crystal  space group  system  method  remark  result
4H-SiC  -  $\mathrm{Sr_{Si}}$, Wyckoff 2a site, 4-fold coordinated by C, mean neighbour distance 1.88 Å  r2SCAN with HSE06 band edges  the host's gap may be too narrow  ε(1+/2+) − E$_v$ 0.48 eV; E$_c$ − ε(1+/2+) 2.66 eV; ε(0/1+) − E$_v$ 1.00 eV; E$_c$ − ε(0/1+) 2.14 eV; ε(1−/0) − E$_v$ 1.44 eV; E$_c$ − ε(1−/0) 1.70 eV
O2 on N's site in free-standing monolayer h-BN  -  -  r2SCAN+rVV10+SOC  such values missed their lab check  ε(0/1+) − E$_v$ -0.25 eV; vacuum-aligned ε(+1/0) -6.29 eV; ε(1−/0) − E$_v$ 1.82 eV; vacuum-aligned ε(0/-1) -4.22 eV
monoclinic HfO$_2$  P2$_1$/c  $\mathrm{P_{i}}$  DD-RSH-CAM  a lower state may be missing; this method missed its lab check  ε(1+/3+) − E$_v$ 4.44 eV; E$_c$ − ε(1+/3+) 2.34 eV; ε(1−/1+) − E$_v$ 4.94 eV; E$_c$ − ε(1−/1+) 1.84 eV; ε(3−/1−) − E$_v$ 5.22 eV; E$_c$ − ε(3−/1−) 1.56 eV
rutile SnO$_2$  P4$_2$/mnm  $\mathrm{Zn_{Sn}}$, energetically preferred configuration in each charge state  HSE06 hybrid DFT  not checked against measurements  ε(2−/1−) − E$_v$ 1.23 eV; pressure coefficient of the energy separation from the VBM up to the (-1/-2) level -1 meV/GPa; pressure coefficient of the (-1/-2) transition level relative to the conduction band, as depth below the CBM 56 meV/GPa
InAl$_7$N$_8$  Cm  $\mathrm{Ru_{i}}$, atomically ordered alloy  HSE06 hybrid DFT  a lower state may be missing; less sure for a partly filled d or f shell; a charge may not be stable; the host's gap may be too narrow; not converged with the cell's size; this method missed its lab check  ε(2−/1−) − E$_v$ 4.46 eV; E$_c$ − ε(2−/1−) 0.09 eV
Ge  -  $\mathrm{H_{Ge}}$  HSE06 hybrid DFT  an unsure finite-size correction; spin-orbit coupling matters here, and is left out; may be too deep; a charge may not be stable; this method missed its lab check  ε(1−/0) − E$_v$ 0.15 eV; E$_c$ − ε(1−/0) 0.61 eV; ε(2−/1−) − E$_v$ 0.38 eV; E$_c$ − ε(2−/1−) 0.37 eV
bixbyite In$_2$O$_3$  Ia$\bar{3}$  $\mathrm{Rh_{In}}$, energetically preferred configuration in each charge state  DD-r2SCAN  not checked against measurements  ε(0/1+) − E$_v$ 1.83 eV; pressure coefficient of the energy separation from the VBM up to the (+1/0) level 0 meV/GPa; pressure coefficient of the (+1/0) transition level relative to the conduction band, as depth below the CBM 35 meV/GPa
α-AlF$_3$  -  $\mathrm{As_{F}}$  HSE06 hybrid DFT  the host's gap may be too narrow  ε(2−/1−) − E$_v$ 9.20 eV; E$_c$ − ε(2−/1−) 1.33 eV
Al7BN8  Cm  Ti on Al's site, an ordered alloy, on the 4b site with 4 N neighbours at a mean 1.90 Å  G₀W₀@r2SCAN + r2SCAN relaxation energies  less sure for a partly filled d or f shell; a charge may not be stable; the carriers may be the host's own; the host's gap may be too narrow; not converged with the cell's size; not checked against measurements  ε(2−/1−) − E$_v$ 5.16 eV
substrate-free 1L 2H-MoTe$_2$ with one Se adatom  -  -  r2SCAN+rVV10  such values missed their lab check  ε(1−/0) − E$_v$ 1.37 eV; E$_c$ − ε(1−/0) -0.20 eV; vacuum-aligned ε(0/-1) -3.71 eV
alpha-quartz SiO2  P3221  interstitial Pt, in its lowest form at each charge  DD-r2SCAN  not checked against measurements  ε(1+/2+) − E$_v$ 3.41 eV; pressure coefficient of the energy separation from the VBM up to the (+2/+1) level 37 meV/GPa; pressure coefficient of the (+2/+1) transition level relative to the conduction band, as depth below the CBM 92 meV/GPa
Pb$_2$ZrTiO$_6$  R3m  $\mathrm{W_{i}}$  HSE06 hybrid DFT  a lower state may be missing; spin-orbit coupling matters here, and is left out; less sure for a partly filled d or f shell; the host's gap is unsure; this method missed its lab check  ε(0/1+) − E$_v$ 3.21 eV; E$_c$ − ε(0/1+) 0.72 eV; ε(2−/0) − E$_v$ 3.26 eV; E$_c$ − ε(2−/0) 0.66 eV
a vacancy of W beside a vacancy of Se in free-standing monolayer 2H-WSe2  -  -  rev-vdW-DF2  such values missed their lab check  ε(0/1+) − E$_v$ -0.14 eV; E$_c$ − ε(0/1+) 1.74 eV; vacuum-aligned ε(+1/0) -5.46 eV; ε(1−/0) − E$_v$ 0.85 eV; E$_c$ − ε(1−/0) 0.75 eV; vacuum-aligned ε(0/-1) -4.46 eV
InGaZnO4  P2/m  Hf on In's site next to interstitial O, with its cations ordered, in its lowest form at each charge  DD-r2SCAN  its two charges lie on unlike sites or axes; not checked against measurements  ε(1−/1+) − E$_v$ 2.98 eV; pressure coefficient of the energy separation from the VBM up to the (+1/-1) level -22 meV/GPa; pressure coefficient of the (+1/-1) transition level relative to the conduction band, as depth below the CBM 45 meV/GPa
HfZrO$_4$  Pc  $\mathrm{H_{i}}$–$\mathrm{H_{i}}$ center, chemically ordered alloy, most stable configuration at every charge state  r2SCAN meta-GGA  not checked against measurements  ε(2−/0) − E$_v$ 3.18 eV; pressure coefficient of the energy separation from the VBM up to the (0/-2) level 3 meV/GPa; pressure coefficient of the (0/-2) transition level relative to the conduction band, as depth below the CBM 10 meV/GPa
α-Al2O3  R-3c  interstitial Pt, in its lowest form at each charge  r2SCAN meta-GGA  not checked against measurements  ε(0/1+) − E$_v$ 3.16 eV; pressure coefficient of the energy separation from the VBM up to the (+1/0) level 21 meV/GPa; pressure coefficient of the (+1/0) transition level relative to the conduction band, as depth below the CBM 28 meV/GPa